4H-SiC in P6_3mc, #186, carbon vacancy adjacent to aluminum on the silicon site, 4H polytype, charge -2, spin 1/2, on the hexagonal site of Si and the quasi-cubic site of C, about Cs symmetry, nucleus: C with 4 Si at 1.87 to 1.94 Å, 1.94 Å from the atom with the most spin, mean of 2 alike by r2SCAN on HSE06 geometries (remark: in a test radical the isotropic part was over 25% off the all-electron value) -> ¹³C Fermi contact term a 43.5 MHz, dipolar ¹³C hyperfine coupling constant T (A∥ = a_iso + 2T) 7.68 MHz